| Crystal | Space group | System | Functional | Remark | Surface energy [J/m²] |
|---|---|---|---|---|---|
| monoclinic intermetallic Sc2Cu2Zn3(100) surface | C2/m | 4.2 Å thick | vdW-DF3-opt1 | doubtful: it includes the strain energy of another functional's geometry | 1.53 |
| BaRuP | P4/nmm | (101) surface, 11.2 Å film | MACE-MPA-0 (machine-learned potential) | - | 0.68 |